formula & functional & remark & result \\
\hline
amorphous Hf89Ta11 oxide & DFT-r2SCAN & a learned potential made the glass & static relative permittivity 20.6 \\
amorphous Hf55Zr34Ta11 oxide & r2SCAN+rVV10 & a learned potential made the glass & material density 7.945 g/cm3; elastic modulus 143 GPa; average coordination number of the cations 6.40; mean bond length ⟨d⟩ 2.103 angstrom; E_form -3.62 eV atom⁻¹ \\